First-principles data

1. VCuS2 in P-3m1, No. 164: PBE (remark: not the ground state) formation energy -0.55 eV per atom
2. ZrRuC in P-62m: PBE formation energy -0.33 eV per atom
3. Zn2Hg3S3Se2 in Cm, No. 8: PET-OMat-S (machine-learned potential) formation energy -0.38 eV per atom
4. MoTaSe3Te in P3m1, No. 156: PBE (remark: doubtful: it includes the strain energy of another functional's geometry) formation energy -0.55 eV per atom
5. anticotunnite Cs2Se: revPBE+D3(BJ) (remark: doubtful: it includes the strain energy of another functional's geometry) formation energy -1.08 eV per atom
6. NbPtSe4 in P2/m: r²SCAN (remark: doubtful: it includes the strain energy of another functional's geometry) formation energy -0.56 eV per atom
7. Hg5S3Se2 in R3m, No. 160: PET-MAD-S 1.6 (machine-learned potential) formation energy -0.23 eV per atom
8. Ni2OSCl2 in Pmm2, No. 25: optB88-vdW formation energy -0.81 eV per atom
9. YGd in R-3m, No. 166: PBE (remark: not the ground state) formation energy 0.03 eV per atom
10. Ru3VHf2Si3 in Amm2, No. 38: PBEsol formation energy -0.81 eV per atom
11. MgNaSb in P4/nmm, No. 129: PET-OMat-S (machine-learned potential) formation energy -0.50 eV per atom
12. WNbTe4, 2D slab: PBEsol (remark: doubtful) formation energy -0.20 eV per atom
13. Nb2S3Te in P3m1: PBE+D3(BJ) formation energy -0.97 eV per atom
14. SnHfCa2O6 in Fm-3m, No. 225: PBE (remark: doubtful: it includes the strain energy of another functional's geometry) formation energy -2.63 eV per atom
15. In5P2As3 in Cm: PBEsol formation energy -0.20 eV per atom
16. ZrSi4C5 in R3m: SevenNet-l3i5+D3(BJ) (machine-learned potential) formation energy -0.13 eV per atom